Compound & Space group & Functional & Bulk modulus K [GPa] \\
\hline
FeNi$_{12}$Ga$_3$ & P4/mmm & DFT-r2SCAN & 205 \\
Pt2HfO6 & P-31m & DFT-r2SCAN & 230 \\
Zr$_3$Zn$_2$In & P4/mmm & DFT-r2SCAN & 106 \\
Ta$_2$PtS$_6$ & C2/m & r2SCAN+rVV10 & 50 \\
Hf$_3$Fe$_2$In & P4/mmm & DFT-r2SCAN & 120 \\
Rb$_3$BiSe$_3$ & P2$_1$3 & r2SCAN+rVV10 & 14 \\
Nb$_5$Si$_3$ & I4/mcm & DFT-r2SCAN & 201 \\
Tl$_2$ScSbTe$_4$ & P2/m & r2SCAN+rVV10 & 38 \\
LaRu$_4$P$_4$ & P4/mmm & DFT-r2SCAN & 137 \\
Ba$_4$SrSn$_5$O$_{15}$ & R-3m & DFT-r2SCAN & 160 \\
Ba$_2$ZnIn & Fm-3m & DFT-r2SCAN & 24 \\
FeSn$_2$ & Fddd & DFT-r2SCAN & 77 \\
SrAuBi & P63/mmc & r2SCAN+rVV10 & 50 \\
Nb$_6$SnSb & Amm2 & DFT-r2SCAN & 163 \\
BaNd$_2$Mo$_4$O$_{16}$ & C2/c & DFT-r2SCAN & 52 \\
Ni$_2$InGeO$_6$ & P1 & r2SCAN+U & 200 \\